{"formula": "ZrSc4N4", "sg": "I4/m", "xc": "r2SCAN", "states at the Fermi level [per eV per atom]": 0.27}
{"formula": "Pu2CeO4", "sg": "Fd-3m", "xc": "r2SCAN+U", "states at the Fermi level [per eV per atom]": 0.48}
{"formula": "PdBa4SI2", "sg": "P2/m", "xc": "r2SCAN+rVV10", "states at the Fermi level [per eV per atom]": 0.51}
{"formula": "Ca2Sr2Ba3", "sg": "C2/m", "xc": "r2SCAN", "states at the Fermi level [per eV per atom]": 0.33}
{"formula": "Pt2PdGa", "sg": "Fmmm", "xc": "r2SCAN", "states at the Fermi level [per eV per atom]": 0.57}
{"formula": "Sr2MgIr2Ga", "sg": "Ibam", "xc": "r2SCAN", "states at the Fermi level [per eV per atom]": 0.25}
{"formula": "Sn2Au3Sb", "sg": "C2/c", "xc": "r2SCAN", "states at the Fermi level [per eV per atom]": 0.39}
{"formula": "NiCo6As4", "sg": "P-6m2", "xc": "r2SCAN", "states at the Fermi level [per eV per atom]": 0.44}
{"formula": "Ba2Mg5In3", "sg": "P-4m2", "xc": "r2SCAN", "states at the Fermi level [per eV per atom]": 0.52}
{"formula": "Cu8Sb", "sg": "I4/mmm", "xc": "r2SCAN", "states at the Fermi level [per eV per atom]": 0.31}
{"formula": "ScCoIr", "sg": "Imma", "xc": "r2SCAN", "states at the Fermi level [per eV per atom]": 0.61}
{"formula": "Cs2Cu3ZnF12", "sg": "R-3m", "xc": "r2SCAN", "states at the Fermi level [per eV per atom]": 0.24}
{"formula": "AuPdLa2Ge2", "sg": "P-6m2", "xc": "r2SCAN", "states at the Fermi level [per eV per atom]": 0.34}
{"formula": "Mg4LaCa3", "sg": "P4/mmm", "xc": "r2SCAN", "states at the Fermi level [per eV per atom]": 0.79}
{"formula": "Ag2CuLa8", "sg": "C2/m", "xc": "r2SCAN", "states at the Fermi level [per eV per atom]": 0.91}
{"formula": "Sc3FeSn3", "sg": "C2/m", "xc": "r2SCAN", "states at the Fermi level [per eV per atom]": 0.54}
{"formula": "La2NbO5", "sg": "Pnma", "xc": "r2SCAN", "states at the Fermi level [per eV per atom]": 0.17}
{"formula": "AlMnFe2", "sg": "P4/mmm", "xc": "r2SCAN", "states at the Fermi level [per eV per atom]": 0.59}
{"formula": "ZnCo3Zr3", "sg": "Cmcm", "xc": "r2SCAN", "states at the Fermi level [per eV per atom]": 0.62}
{"formula": "InAu2RhBa8", "sg": "P2/m", "xc": "r2SCAN", "states at the Fermi level [per eV per atom]": 0.84}
{"formula": "TiB", "sg": "Pnma", "xc": "r2SCAN", "states at the Fermi level [per eV per atom]": 0.45}
{"formula": "Ni2P5O16", "sg": "P2/c", "xc": "r2SCAN+U", "states at the Fermi level [per eV per atom]": 0.15}
{"formula": "IrRhFe4", "sg": "C2/m", "xc": "r2SCAN", "states at the Fermi level [per eV per atom]": 0.50}
{"formula": "YIrPtSi2", "sg": "P4/nmm", "xc": "r2SCAN", "states at the Fermi level [per eV per atom]": 0.28}
{"formula": "Ca2GeN", "sg": "Cmcm", "xc": "r2SCAN", "states at the Fermi level [per eV per atom]": 0.22}
{"formula": "Pu4C2Cl5", "sg": "Immm", "xc": "r2SCAN", "states at the Fermi level [per eV per atom]": 0.47}
{"formula": "Pt8PdB5", "sg": "C2/m", "xc": "r2SCAN", "states at the Fermi level [per eV per atom]": 0.18}
{"formula": "PtCaBr5", "sg": "C2/c", "xc": "r2SCAN+rVV10", "states at the Fermi level [per eV per atom]": 0.10}
{"formula": "Zn2PtIr2MgY3", "sg": "Amm2", "xc": "r2SCAN", "states at the Fermi level [per eV per atom]": 0.59}
{"formula": "Y2TiPt3Al4", "sg": "P-4m2", "xc": "r2SCAN", "states at the Fermi level [per eV per atom]": 0.68}
{"formula": "β-Ni3Sb", "xc": "r2SCAN", "states at the Fermi level [per eV per atom]": 0.61}
{"formula": "SnFeSc2Si", "sg": "C2/m", "xc": "r2SCAN", "states at the Fermi level [per eV per atom]": 0.48}